r2SCAN ΔSCF on r2SCAN+rVV10 geometries gives a Hf atom (bonded to 4 N, and to O and F of the surface) of intact adsorbed Hf(NMe2)4 on fluorinated monoclinic HfO2(001), with 7.6 bridging F per nm² (coverage 0.95 per nm²) (remark: not checked against measurements; one of several forms of this termination; the surface is metastable, as it has a lower form; less sure for a transition metal in a compound) a Hf 4f7/2 BE shift vs. Hf coordinated by 4 N in a free TDMAH molecule of 1.39 eV, a ΔBE_initial(Hf 4f7/2) vs. Hf bonded to 4 N in gaseous Hf(NMe2)4 of 2.27 eV and a final-state term of the Hf 4f7/2 CLS (total minus initial-state part) relative to Hf bonded to 4 N in gaseous TDMAH of -0.88 eV.